Relaxed structures from a DFT study of N on O's site near the interface of Al2O3 on Al0.25Ga0.75N(0001)

They can include metastable forms and reference structures, such as a clean host or a free molecule. Learned potentials proposed many of the starting structures, and made any amorphous part.

A periodic cell (Al71Ga56H4N76O78, charge +3, net moment 2 μB), relaxed in r2SCAN:
285
Lattice="11.4785 0 0 -0.4415 11.47 0 -0.3357 -0.4538 23.5157" pbc="T T T"
N 3.517 0.886 0.019
N 5.593 3.188 0.024
N 8.733 2.396 0.148
N 2.537 4.007 0.114
N 10.957 4.788 0.125
N 7.851 5.504 0.055
N 0.834 10.085 0.06
N 0.368 1.68 0.181
N 4.739 6.319 0.153
N 4.007 9.326 0.232
N 6.549 0.165 0.318
N 1.752 7.082 0.268
N 10.046 7.832 0.341
N 9.113 10.907 0.305
N 6.951 8.592 0.356
Al 5.19 1.468 0.735
Ga 2.192 2.179 0.718
Ga 7.363 3.715 0.691
Ga 4.329 4.477 0.747
Ga 10.487 2.995 0.755
Ga 1.231 5.258 0.808
Ga 9.582 5.991 0.829
Ga 6.54 6.724 0.845
Al 3.502 7.581 0.832
Ga 2.595 10.62 0.754
Ga 10.969 11.338 0.787
Al 8.297 0.717 0.88
Ga 0.374 8.348 0.851
Al 5.673 9.863 0.922
Ga 8.729 9.106 0.97
N 5.177 1.402 2.668
N 2.155 2.17 2.686
N 10.515 2.968 2.7
N 7.4 3.73 2.679
N 4.316 4.5 2.703
N 3.402 7.563 2.717
N 2.559 10.667 2.708
N 10.948 11.373 2.73
N 8.243 0.682 2.755
N 1.237 5.306 2.751
N 9.608 6.012 2.769
N 6.519 6.789 2.769
N 0.394 8.307 2.785
N 5.658 9.904 2.783
N 8.737 9.096 2.86
Al 6.505 0.197 3.35
Al 3.445 0.935 3.322
Ga 0.367 1.698 3.341
Ga 8.735 2.476 3.348
Ga 5.637 3.203 3.31
Ga 2.548 3.977 3.324
Ga 10.95 4.744 3.373
Ga 7.836 5.494 3.373
Ga 4.74 6.283 3.36
Al 1.683 7.047 3.361
Ga 10.079 7.801 3.394
Ga 6.952 8.583 3.416
Ga 3.864 9.365 3.352
Ga 0.809 10.119 3.379
Ga 9.17 10.905 3.403
N 6.514 0.185 5.244
N 3.399 0.901 5.238
N 0.304 1.727 5.301
N 8.773 2.48 5.308
N 5.638 3.22 5.269
N 2.534 3.98 5.277
N 10.915 4.708 5.331
N 7.805 5.545 5.318
N 4.781 6.316 5.311
N 1.651 7.038 5.258
N 10.027 7.837 5.337
N 3.828 9.389 5.296
N 0.816 10.132 5.326
N 9.165 10.848 5.35
N 6.979 8.565 5.363
Ga 11.384 -0.075 5.94
Ga 8.275 0.687 5.915
Ga 5.167 1.435 5.882
Ga 2.092 2.196 5.916
Al 10.494 2.963 5.93
Ga 7.407 3.735 5.907
Ga 4.306 4.503 5.869
Ga 1.209 5.255 5.921
Ga 9.6 6.026 5.911
Al 6.52 6.806 5.896
Ga 3.409 7.585 5.892
Ga 0.337 8.332 5.914
Al 8.728 9.091 5.915
Ga 5.62 9.873 5.901
Al 2.541 10.639 5.901
N 5.152 1.448 7.837
N 10.48 2.917 7.849
N 4.248 4.49 7.815
N 6.516 6.806 7.787
N 3.394 7.624 7.843
N 8.738 9.106 7.818
N 2.552 10.616 7.803
N -0.072 -0.04 7.904
N 8.265 0.71 7.877
N 2.048 2.235 7.902
N 7.427 3.707 7.869
N 1.221 5.226 7.903
N 9.601 6.021 7.861
N 0.322 8.325 7.869
N 5.561 9.876 7.858
Ga 4.723 6.303 8.346
Al 8.734 2.449 8.438
Ga 5.614 3.236 8.403
Al 2.543 3.981 8.443
Ga 7.828 5.53 8.444
Ga 6.944 8.621 8.393
Al 3.825 9.373 8.436
Ga 6.484 0.192 8.481
Ga 3.387 0.929 8.468
Al 0.32 1.705 8.493
Ga 10.885 4.731 8.488
Ga 1.639 7.047 8.46
Ga 10.036 7.801 8.477
Ga 0.796 10.104 8.487
Ga 9.178 10.898 8.461
N 8.757 2.46 10.333
N 4.707 6.286 10.262
N 6.918 8.687 10.341
N 3.805 9.389 10.34
N 5.594 3.273 10.353
N 2.605 4.004 10.369
N 7.786 5.553 10.424
N 1.611 7.019 10.441
N 9.197 10.902 10.423
N 6.433 0.189 10.467
N 3.365 0.901 10.451
N 0.293 1.716 10.451
N 10.825 4.72 10.49
N 10.024 7.778 10.453
N 0.834 10.063 10.462
Ga 6.427 6.86 10.847
Ga 7.399 3.717 10.858
Al 4.349 4.571 10.893
Ga 1.183 5.206 10.899
Ga 3.404 7.561 10.904
Ga 8.714 9.131 10.924
Al 5.553 9.874 10.924
Ga 8.253 0.681 11.044
Ga 5.113 1.52 10.999
Ga 2.083 2.237 10.985
Al 10.436 2.941 10.996
Ga -0.061 -0.132 11.074
Ga 0.313 8.282 11.071
Al 2.536 10.613 11.07
Ga 9.496 6.043 11.178
H 8.286 0.69 12.585
O 4.703 4.762 12.64
O 6.347 7.311 12.644
O 7.393 3.421 12.732
O 3.556 7.267 12.733
O 5.248 9.741 12.656
O 10.423 2.974 12.847
O 1.066 5.014 12.771
O 8.952 8.983 12.812
O 4.778 2.099 12.859
O 1.913 2.432 12.929
O -0.201 10.846 12.902
O 2.61 10.858 12.873
O 8.883 6.255 13.132
O 0.127 7.977 13.058
Al 7.879 7.695 13.358
Al 5.733 3.511 13.459
Al 4.951 8.102 13.523
Al 0.562 3.454 13.586
Al 8.826 2.926 13.711
Al 10.558 9.394 13.665
Al 4.178 10.656 13.735
Al 3.71 5.752 13.814
Al 0.691 6.435 13.795
Al 3.359 2.289 13.947
Al 1.656 -0.154 14.145
O 8.638 1.335 14.627
O 5.568 0.313 14.686
O 10.928 5.627 14.722
O 2.2 6.203 14.741
O 3.911 3.846 14.778
O 4.899 6.636 14.76
O 4.16 9.218 14.773
O 0.434 0.972 14.908
Al 9.145 5.826 14.95
O 7.069 8.323 14.863
O 3.128 0.863 14.988
O 6.465 3.009 15.05
O 9.583 10.244 14.95
O 8.942 3.99 15.065
Al 10.197 0.496 15.164
Al 6.935 1.274 15.173
O 0.996 9.917 15.185
O 0.763 3.465 15.341
O 7.403 5.79 15.64
O 9.424 7.687 15.601
Al 8.4 9.19 15.738
Al 6.213 7.033 15.805
Al 7.415 4.085 16.23
Al 4.556 0.73 16.275
Al -0.24 4.703 16.286
Al 0.562 1.964 16.511
Al 4.281 3.956 16.546
Al 2.198 6.417 16.488
Al 3.99 9.033 16.474
O 10.348 1.252 16.713
O 6.381 1.079 16.832
O 2.475 8.14 16.785
Al 1.132 9.383 16.812
O 9.675 5.562 16.941
O 0.527 6.243 16.945
O 7.563 10.159 16.858
Al 10.428 7.21 17.05
O 3.991 2.286 17.078
O 5.202 7.84 17.066
O 3.977 10.654 17.218
O 5.863 4.434 17.255
O 3.159 5.17 17.295
O -0.466 8.886 17.326
O -0.206 3.391 17.53
O 8.41 3.542 17.673
Al 7.327 -0.014 17.767
O 1.572 1.327 17.901
Al 9.584 2.255 17.922
N 7.493 7.449 18.157
O 1.719 9.892 18.458
O 8.542 0.92 18.568
Al 9.05 5.038 18.562
Al 3.316 2.248 18.747
O 9.949 7.262 18.838
Al 4.975 7.518 18.782
Al 10.387 9.203 19.003
Al 1.573 -0.018 19.129
Al 5.885 4.503 19.095
O 5.912 10.652 19.064
O 2.104 3.573 19.174
O 6.754 7.927 19.158
O 3.827 8.728 19.244
Al 4.087 10.598 19.19
O -0.573 10.947 19.162
Al 0.26 3.359 19.326
Al 2.912 5.199 19.265
O 4.655 5.907 19.295
O 1.712 6.579 19.346
O 3.438 0.576 19.433
O 8.784 9.936 19.398
O 10.532 2.046 19.463
O 4.772 3.179 19.525
O 10.638 4.856 19.485
Al 9.88 0.344 19.593
O 7.544 5.092 19.572
Al 2.006 8.396 19.557
Al 7.15 9.644 19.726
Al -0.122 6.576 19.777
O 0.223 8.479 20.037
O 1.627 -0.324 21.032
O 6.721 2 21.197
O 0.555 3.534 21.196
O 3.059 5.05 21.158
O 4.019 10.562 21.154
O 9.254 0.487 21.287
O 3.415 2.211 21.447
Al 5.226 2.83 21.444
O 5.806 4.669 21.368
O 2.166 8.582 21.36
O 8.942 3.757 21.466
Al 7.597 5.026 21.542
O 10.817 6.27 21.481
O 5.027 7.602 21.467
O 7.186 9.54 21.464
Al 3.211 0.394 21.579
O 7.998 6.871 21.562
Al 0.545 9.517 21.648
Al 10.598 4.44 21.749
O 10.045 9.166 21.656
Al 8.329 2.021 21.778
Al 2.248 3.557 21.759
Al 4.51 5.83 21.805
Al 3.779 8.956 21.892
Al 9.643 7.455 22.04
Al 8.746 10.34 22.001
Al 6.689 7.963 22.08
H 0.029 1.208 22.675
H 6.22 -0.305 22.808
H 1.386 6.647 22.764

A periodic cell (Al71Ga56H4N76O78, charge +2, net moment 1 μB), relaxed in r2SCAN:
285
Lattice="11.4785 0 0 -0.4415 11.47 0 -0.3357 -0.4538 23.5157" pbc="T T T"
N 3.509 0.878 -0.002
N 0.81 10.082 0.047
N 8.716 2.4 0.115
N 2.521 3.994 0.105
N 10.918 4.801 0.088
N 4.742 6.305 0.114
N 0.347 1.679 0.161
N 7.82 5.485 0.237
N 6.932 8.601 0.243
N 3.981 9.309 0.193
N 9.067 10.89 0.197
N 6.531 0.166 0.279
N 1.733 7.073 0.257
N 10.029 7.835 0.341
Al 5.175 1.466 0.715
Ga 2.176 2.164 0.708
Ga 10.472 2.999 0.738
Ga 4.313 4.475 0.738
Ga 2.579 10.612 0.737
Ga 10.919 11.328 0.738
Al 8.289 0.701 0.833
Ga 7.337 3.664 0.756
Ga 1.209 5.248 0.792
Al 3.488 7.568 0.808
Ga 9.604 6.008 0.884
Ga 6.499 6.777 0.861
Ga 0.363 8.351 0.851
Ga 8.694 9.118 0.928
Al 5.656 9.857 0.87
N 5.173 1.404 2.65
N 8.244 0.678 2.718
N 2.15 2.165 2.676
N 10.509 2.972 2.686
N 7.392 3.715 2.712
N 4.315 4.501 2.694
N 1.231 5.303 2.739
N 3.4 7.557 2.697
N 5.655 9.902 2.741
N 2.556 10.664 2.692
N 10.932 11.368 2.694
N 9.613 6.016 2.801
N 6.51 6.807 2.773
N 0.391 8.307 2.782
N 8.726 9.097 2.826
Al 6.506 0.194 3.332
Al 3.443 0.93 3.319
Ga 0.36 1.691 3.331
Ga 5.623 3.197 3.331
Ga 2.544 3.975 3.326
Ga 3.864 9.362 3.344
Ga 8.738 2.461 3.359
Ga 10.954 4.738 3.396
Ga 7.827 5.499 3.382
Ga 4.734 6.286 3.371
Al 1.682 7.046 3.364
Ga 10.074 7.817 3.405
Ga 6.949 8.597 3.425
Ga 0.802 10.124 3.372
Ga 9.164 10.902 3.396
N 6.525 0.188 5.23
N 3.407 0.901 5.235
N 0.311 1.726 5.291
N 8.784 2.478 5.31
N 5.641 3.223 5.278
N 2.545 3.983 5.278
N 10.929 4.708 5.345
N 7.811 5.549 5.322
N 4.791 6.32 5.315
N 1.666 7.042 5.262
N 10.036 7.846 5.343
N 3.839 9.392 5.289
N 0.825 10.136 5.32
N 9.173 10.848 5.341
N 6.99 8.572 5.364
Ga 8.285 0.686 5.932
Ga 5.175 1.435 5.898
Ga 2.098 2.196 5.928
Al 10.506 2.96 5.948
Ga 7.415 3.736 5.923
Ga 4.315 4.511 5.894
Ga 1.226 5.261 5.948
Ga 9.608 6.031 5.93
Al 6.53 6.813 5.918
Ga 3.425 7.59 5.918
Ga 0.352 8.338 5.935
Al 8.738 9.097 5.938
Ga 5.631 9.88 5.916
Al 2.55 10.64 5.914
Ga -0.086 -0.074 5.956
N 5.165 1.456 7.847
N 4.274 4.505 7.832
N 6.54 6.817 7.804
N 8.761 9.111 7.831
N 2.571 10.618 7.816
N -0.053 -0.039 7.915
N 8.289 0.717 7.889
N 2.061 2.239 7.909
N 10.499 2.916 7.86
N 7.444 3.71 7.875
N 1.255 5.237 7.925
N 9.621 6.024 7.872
N 3.434 7.637 7.867
N 0.351 8.329 7.886
N 5.589 9.887 7.864
Ga 5.633 3.245 8.438
Ga 4.76 6.312 8.408
Ga 6.97 8.632 8.439
Ga 6.505 0.205 8.503
Ga 3.399 0.935 8.499
Al 0.335 1.703 8.533
Al 8.751 2.459 8.471
Al 2.577 3.979 8.471
Ga 10.91 4.731 8.507
Ga 7.845 5.532 8.477
Ga 1.681 7.066 8.502
Ga 10.062 7.806 8.511
Al 3.859 9.392 8.47
Ga 0.815 10.11 8.533
Ga 9.2 10.898 8.503
N 4.771 6.297 10.328
N 8.777 2.482 10.36
N 5.612 3.284 10.378
N 2.66 3.993 10.384
N 7.819 5.548 10.438
N 6.956 8.712 10.376
N 3.862 9.43 10.372
N 6.464 0.221 10.468
N 3.373 0.911 10.472
N 0.305 1.707 10.485
N 10.878 4.716 10.491
N 1.694 7.046 10.48
N 10.066 7.775 10.47
N 0.861 10.068 10.505
N 9.223 10.903 10.453
Ga 7.407 3.725 10.932
Ga 1.244 5.215 10.876
Ga 6.505 6.881 10.944
Ga 5.126 1.531 11.027
Ga 2.087 2.245 11.048
Al 10.459 2.947 11.045
Al 4.391 4.579 10.973
Ga 3.496 7.612 10.966
Ga 8.762 9.131 11.008
Al 5.609 9.918 10.977
Ga 8.283 0.697 11.073
Ga 0.349 8.28 11.133
Al 2.567 10.625 11.113
Ga -0.048 -0.15 11.169
Ga 9.542 6.028 11.186
H 8.313 0.698 12.608
O 4.764 4.785 12.729
O 1.204 5.006 12.714
O 6.601 7.366 12.717
O 5.38 9.891 12.725
O 7.341 3.389 12.783
O 3.862 7.47 12.777
O 4.737 2.053 12.861
O 10.407 3.004 12.882
O 9.102 8.989 12.854
O 2.64 10.852 12.911
O 1.851 2.418 12.984
O -0.213 10.805 12.988
O 8.994 6.152 13.072
O 0.237 7.919 13.06
Al 8.148 7.684 13.53
Al 5.691 3.415 13.622
Al 0.523 3.584 13.649
Al 0.816 6.39 13.749
Al 5.311 8.266 13.664
Al 8.775 2.874 13.752
Al 3.971 6.012 13.798
Al 4.221 10.734 13.801
Al 10.633 9.284 13.923
Al 3.313 2.214 13.972
Al 1.61 -0.194 14.174
O -0.381 5.317 14.546
O 8.676 1.32 14.629
O 2.376 6.217 14.655
O 5.537 0.409 14.827
O 4.065 3.647 14.804
Al 9.298 5.712 14.849
O 7.064 8.511 14.807
O 4.29 9.303 14.847
O 5.113 6.766 14.896
O 3.072 0.785 15.028
O 0.414 0.843 15.112
O 8.941 3.954 15.104
O 9.7 7.609 15.141
O 0.872 9.76 15.09
O 9.553 10.218 15.145
O 6.592 2.925 15.151
Al 10.136 0.49 15.303
O 0.894 3.38 15.402
Al 7.041 1.089 15.456
O 7.53 5.891 15.69
Al 8.1 9.525 15.881
Al 6.472 7.256 16.033
Al 7.405 4.163 16.226
Al -0.076 4.705 16.26
O 7.355 11.045 16.344
Al 4.509 0.778 16.353
Al 2.3 6.462 16.393
Al 4.229 3.919 16.542
Al 4.061 9.055 16.526
Al 0.552 1.96 16.584
O 9.823 5.595 16.747
O 0.591 6.362 16.713
O 2.529 8.172 16.749
Al 1.151 9.342 16.745
O 10.27 1.394 16.808
Al 10.416 7.296 16.803
O 6.148 1.252 17.1
O 3.824 2.311 17.119
O 5.803 4.441 17.23
O 5.206 7.867 17.215
O 7.756 8.442 17.245
O 3.094 5.149 17.266
O -0.472 8.898 17.255
O 3.946 10.66 17.285
O -0.166 3.477 17.568
Al 7.19 0.147 17.918
O 8.365 3.84 17.866
O 1.553 1.369 18.02
Al 9.5 2.439 18.003
Al 9.175 5.411 18.41
O 1.643 9.876 18.409
O 8.444 1.087 18.643
O 9.894 7.138 18.682
Al 3.263 2.228 18.793
Al 4.965 7.479 18.915
Al 10.468 9.354 18.882
O 6.042 10.281 18.89
Al 5.745 4.57 19.018
O 7.277 5.953 19.02
Al 7.444 9.032 18.978
Al 1.616 -0.026 19.149
O 8.85 10.017 19.135
O 2.081 3.579 19.241
Al 2.807 5.211 19.242
Al 4.198 10.526 19.198
O -0.548 11.055 19.183
Al 0.239 3.382 19.348
O 4.494 5.862 19.306
O 1.632 6.581 19.306
N 6.827 7.225 19.305
O 3.765 8.699 19.294
Al 9.84 0.4 19.535
O 3.485 0.528 19.457
O 10.469 2.127 19.502
O 4.775 3.174 19.542
O 10.6 4.892 19.509
Al 1.959 8.4 19.518
Al -0.173 6.619 19.742
O 0.152 8.48 19.946
O 1.646 -0.356 21.029
O 7.331 9.332 21.113
O 9.228 0.472 21.239
O 6.684 1.935 21.18
O 0.513 3.556 21.212
O 5.925 4.722 21.238
O 3.033 5.043 21.177
O 4.065 10.533 21.154
O 2.094 8.568 21.331
O 3.393 2.197 21.421
Al 5.21 2.799 21.383
O 8.834 3.819 21.429
O 4.98 7.569 21.419
O 10.81 6.318 21.463
Al 3.233 0.366 21.551
O 8.004 6.733 21.616
O 10.044 9.161 21.614
Al 0.498 9.514 21.638
Al 8.299 1.987 21.734
Al 2.219 3.549 21.746
Al 10.549 4.486 21.691
Al 4.508 5.812 21.755
Al 3.735 8.921 21.843
Al 8.652 10.28 21.847
Al 7.577 5 21.923
Al 6.688 7.961 21.929
Al 9.622 7.466 22.043
H 0.006 1.218 22.655
H 6.187 -0.298 22.767
H 1.36 6.643 22.752
N 5.249 2.744 23.508

A periodic cell (Al71Ga56H4N76O78, net moment 1 μB), relaxed in r2SCAN:
285
Lattice="11.4785 0 0 -0.4415 11.47 0 -0.3357 -0.4538 23.5157" pbc="T T T"
N 3.493 0.887 0.013
N 5.578 3.178 0.035
N 2.53 4 0.121
N 10.951 4.795 0.111
N 7.843 5.49 0.068
N 0.807 10.092 0.063
N 0.359 1.683 0.196
N 8.726 2.397 0.152
N 4.715 6.293 0.191
N 6.933 8.586 0.2
N 6.539 0.163 0.318
N 1.74 7.082 0.277
N 10.055 7.843 0.339
N 3.951 9.332 0.257
N 9.121 10.922 0.338
Al 5.176 1.458 0.723
Ga 2.184 2.18 0.721
Ga 10.478 3.007 0.748
Ga 7.349 3.716 0.686
Ga 4.324 4.467 0.759
Ga 1.221 5.255 0.803
Ga 9.572 5.999 0.809
Ga 6.54 6.756 0.783
Al 3.491 7.574 0.842
Ga 2.569 10.626 0.761
Ga 10.963 11.34 0.809
Al 8.286 0.719 0.882
Ga 0.366 8.355 0.859
Ga 8.678 9.091 0.907
Al 5.672 9.835 0.86
N 5.17 1.392 2.669
N 2.153 2.168 2.697
N 10.515 2.969 2.702
N 7.397 3.724 2.686
N 4.315 4.49 2.721
N 6.521 6.795 2.737
N 3.398 7.558 2.73
N 5.662 9.891 2.746
N 2.552 10.669 2.722
N 8.24 0.682 2.76
N 1.238 5.304 2.756
N 9.611 6.012 2.764
N 0.397 8.307 2.797
N 8.727 9.09 2.822
N 10.95 11.371 2.752
Al 6.502 0.183 3.338
Al 3.443 0.932 3.334
Ga 5.637 3.193 3.316
Ga 2.548 3.975 3.338
Ga 3.87 9.363 3.344
Ga 0.366 1.699 3.352
Ga 8.735 2.475 3.352
Ga 10.95 4.745 3.378
Ga 7.831 5.499 3.356
Ga 4.751 6.282 3.35
Al 1.684 7.043 3.374
Ga 10.071 7.804 3.381
Ga 6.952 8.577 3.404
Ga 0.81 10.116 3.398
Ga 9.164 10.892 3.392
N 6.521 0.178 5.238
N 3.405 0.895 5.251
N 0.313 1.721 5.311
N 8.784 2.475 5.311
N 5.644 3.213 5.275
N 2.543 3.975 5.292
N 10.928 4.703 5.338
N 7.811 5.542 5.31
N 4.795 6.313 5.308
N 1.666 7.033 5.272
N 10.036 7.836 5.332
N 3.839 9.386 5.296
N 0.826 10.126 5.343
N 9.172 10.838 5.345
N 6.989 8.56 5.355
Ga 8.285 0.679 5.922
Ga 5.176 1.428 5.898
Ga 2.098 2.19 5.941
Al 10.505 2.956 5.945
Ga 7.415 3.731 5.913
Ga 4.319 4.504 5.885
Ga 1.223 5.253 5.946
Ga 9.606 6.023 5.917
Al 6.531 6.804 5.905
Ga 3.429 7.58 5.912
Ga 0.348 8.325 5.934
Al 8.735 9.084 5.926
Ga 5.633 9.867 5.91
Al 2.552 10.631 5.922
Ga 11.389 -0.083 5.958
N 5.161 1.444 7.849
N 4.271 4.493 7.827
N 6.535 6.805 7.792
N 8.755 9.096 7.822
N 2.568 10.606 7.822
N -0.057 -0.052 7.917
N 8.286 0.704 7.881
N 2.059 2.226 7.919
N 10.499 2.902 7.856
N 7.441 3.697 7.867
N 1.252 5.223 7.922
N 9.619 6.01 7.86
N 3.433 7.622 7.865
N 0.349 8.314 7.883
N 5.586 9.874 7.858
Ga 5.63 3.234 8.434
Ga 4.76 6.297 8.406
Ga 6.964 8.617 8.434
Ga 6.503 0.191 8.497
Ga 3.397 0.921 8.506
Al 0.332 1.687 8.539
Al 8.75 2.446 8.46
Al 2.573 3.968 8.473
Ga 10.908 4.717 8.501
Ga 7.841 5.521 8.462
Ga 1.679 7.051 8.501
Ga 10.058 7.791 8.502
Al 3.857 9.377 8.466
Ga 0.809 10.094 8.532
Ga 9.195 10.883 8.496
N 8.777 2.464 10.345
N 4.768 6.277 10.325
N 5.605 3.269 10.371
N 2.653 3.979 10.384
N 7.813 5.534 10.412
N 10.061 7.758 10.45
N 6.939 8.696 10.367
N 3.855 9.414 10.362
N 9.214 10.883 10.443
N 6.461 0.204 10.459
N 3.368 0.889 10.477
N 0.303 1.681 10.489
N 10.876 4.694 10.474
N 1.691 7.028 10.476
N 0.85 10.045 10.499
Ga 7.406 3.713 10.913
Ga 1.235 5.198 10.884
Ga 6.504 6.862 10.949
Ga 5.124 1.513 11.025
Al 10.458 2.928 11.042
Al 4.383 4.561 10.976
Ga 3.494 7.596 10.962
Ga 8.747 9.106 10.995
Al 5.596 9.905 10.981
Ga 8.279 0.682 11.061
Ga 2.084 2.228 11.061
Ga 0.339 8.256 11.14
Al 2.553 10.599 11.108
Ga -0.061 -0.184 11.18
Ga 9.54 6.007 11.168
H 8.309 0.688 12.596
O 7.338 3.366 12.748
O 4.737 4.759 12.736
O 1.161 4.99 12.715
O 6.602 7.339 12.714
O 5.341 9.9 12.721
O 4.736 2.021 12.846
O 3.868 7.473 12.765
O 9.068 8.96 12.818
O 10.406 2.973 12.868
O 2.591 10.787 12.904
O 1.87 2.424 12.983
O 9.005 6.104 13.001
O 0.23 7.877 13.043
O -0.247 10.727 12.986
Al 8.159 7.644 13.548
Al 5.691 3.389 13.62
Al 8.761 2.846 13.746
Al 0.512 3.562 13.665
Al 5.319 8.28 13.681
Al 3.979 6.024 13.786
Al 0.83 6.373 13.776
Al 4.172 10.729 13.819
Al 10.572 9.194 13.944
Al 3.318 2.169 13.981
Al 1.139 11.16 14.183
O 8.685 1.275 14.62
O -0.368 5.349 14.592
O 2.4 6.173 14.643
O 6.964 8.555 14.747
O 5.543 0.393 14.812
O 4.142 3.546 14.833
Al 9.33 5.697 14.789
O 4.235 9.296 14.847
O 5.107 6.756 14.887
O 3.092 0.699 14.996
O 9.596 7.595 14.984
O 0.433 0.804 15.052
O 6.683 2.91 15.081
O 9.03 3.943 15.056
O 0.744 9.655 15.119
O 9.469 10.189 15.117
Al 10.163 0.442 15.256
Al 7.041 1.083 15.433
O 0.859 3.355 15.399
O 7.522 5.839 15.512
Al 7.994 9.538 15.845
Al 6.503 7.22 15.986
Al 7.495 4.131 16.181
Al 4.506 0.758 16.349
Al -0.12 4.74 16.327
Al 2.342 6.355 16.411
O 7.26 11.006 16.416
Al 0.551 1.928 16.548
Al 4.014 9.033 16.536
Al 4.343 3.871 16.577
O 2.501 8.105 16.723
O 10.306 1.281 16.777
O 9.74 5.689 16.818
Al 0.979 9.119 16.772
O 0.727 6.149 16.871
Al 9.643 7.472 16.904
O 6.146 1.345 17.032
O 7.976 8.157 16.978
O 3.813 2.274 17.126
O 5.923 4.426 17.228
O 5.282 7.924 17.169
O 3.25 5.116 17.273
O 10.796 8.784 17.299
O 3.951 10.66 17.287
O -0.211 3.411 17.548
O 8.481 3.699 17.669
Al 7.153 0.299 17.935
O 1.506 1.32 17.982
Al 9.606 2.382 17.95
O 1.567 9.808 18.361
Al 9.076 5.247 18.554
O 8.483 1.107 18.654
Al 3.273 2.234 18.81
O 9.718 7.122 18.865
Al 5.032 7.536 18.874
Al 10.265 9.208 18.978
Al 1.515 -0.081 19.095
Al 5.881 4.539 19.056
O 5.885 10.742 19.109
O 2.101 3.585 19.203
Al 2.898 5.216 19.236
O 3.742 8.72 19.242
O 8.673 10.026 19.232
Al 4.075 10.567 19.207
O -0.638 10.922 19.176
Al 0.272 3.362 19.333
O 4.609 5.887 19.29
O 1.675 6.565 19.351
O 3.39 0.525 19.463
O 10.554 2.061 19.48
O 4.796 3.169 19.529
O 10.638 4.845 19.496
Al 1.941 8.368 19.522
Al 9.843 0.391 19.567
O 7.523 5.134 19.568
Al -0.187 6.577 19.691
N 6.489 7.949 19.836
Al 7.09 9.643 19.758
O 0.114 8.433 19.952
O 1.574 -0.34 21.018
O 6.715 1.993 21.222
O 0.543 3.521 21.215
O 3.03 5.041 21.173
O 3.973 10.53 21.184
O 9.298 0.529 21.297
O 2.048 8.59 21.342
O 3.398 2.203 21.427
Al 5.223 2.846 21.415
O 5.789 4.679 21.407
Al 3.175 0.378 21.546
O 8.932 3.765 21.468
Al 7.59 5.043 21.512
O 10.842 6.287 21.461
O 7.214 9.703 21.535
O 8.061 6.822 21.632
O 4.823 7.578 21.608
O 10.021 9.197 21.629
Al 0.472 9.521 21.628
Al 10.592 4.464 21.709
Al 8.333 2.036 21.771
Al 2.233 3.555 21.755
Al 4.464 5.82 21.832
Al 6.66 7.975 21.784
Al 3.668 8.929 21.908
Al 9.658 7.456 22.03
Al 8.747 10.398 22.036
H 0.017 1.205 22.69
H 6.239 -0.312 22.808
H 1.365 6.649 22.772
